Task: estimate the ensemble Monte Carlo (on r2SCAN's valleys corrected by HSE06, with an input set by hand) result for Ga2TeSe2 [I41md] (bands: hse06, direction: fastest, kelvin: 300, field: 100, length: 50, mass: 0.25) (remark: with an input chosen by hand).
Answer: electron mobility along the field by Monte Carlo 200 cm²/(V s)

Task: estimate the r²SCAN result for Cu₄ZrTe₄ [P4̄3m].
Answer: volume 24.9 Å³/atom

Q: What does r2SCAN+rVV10 give for Sc₃AsTe [P2₁/m] (remark: the magnetic order is undecided)?
A: The largest atomic moment is 0.22 μB, the magnetisation is 0.00 T, the size of the spin polarisation at Fermi level is 0.00 % and the lead of parallel spins over the best other order is -3 meV per magnetic atom.

Task: estimate the perturbation theory (r2SCAN) result for Sb₂Se₃ [Pnma].
Answer: electronic permittivity, as AMSET was given it 14.9